Computed values

Compound  Space group  Functional  Elastic shear modulus [GPa]  Young's modulus E [GPa]
Hf2TiRhIr2BiSb2  I-4m2  DFT-r2SCAN  66  173
hafnium indium carbide MAX phase  No. 194  DFT-r2SCAN  102  245
CoRu  Pmma  DFT-r2SCAN  131  334
AuSbS2  C2/c  DFT-r2SCAN  5  13
OsAsS  No. 61  r2SCAN+rVV10  136  330
Hf2Pt2InSb  No. 122  r2SCAN+rVV10  70  181
Be4SiP4  No. 215  DFT-r2SCAN  73  178
Sc2InS4  No. 227  DFT-r2SCAN  21  57
Pt6AsS11  P2/m  DFT-r2SCAN  28  71
LiScMo3O8  No. 186  r2SCAN+U  85  219
In3GaPa12N24  No. 8  DFT-r2SCAN  80  210
Nb4BAs3  No. 194  DFT-PBEsol  121  299
Al3Ge2As3  No. 160  DFT-r2SCAN  47  116
Cu2ZnO4  No. 141  r2SCAN+U  40  106
Ti3GaC  No. 221  DFT-r2SCAN  106  261
molybdenum(III) sulfide  No. 2  r2SCAN+rVV10  69  171